Computed values

ScSbO2 [R-3m] by r2SCAN meta-GGA => E_f -2.52 eV per atom
SrCaO2 [I41/amd] by r2SCAN meta-GGA => E_f -3.06 eV per atom